Computed values

## low-density amorphous structure of InGaZnO4 at 5.53 grams per cubic centimetre, O atom (bonded to 1 In, 1 Ga and 1 Zn; 2.90 Å from the defect) at an O vacancy (charge +2; the missing O was bonded to 1 Ga and 2 Zn; nearest metals Zn at 2.2 Å, Ga at 2.3 Å, Zn at 2.5 Å, Zn at 3.1 Å and Ga at 3.7 Å)
LAK on r2SCAN geometries results
remark: such values missed their lab check; a learned potential made the glass
quadrupole coupling C_Q of ¹⁷O: 4.64 MHz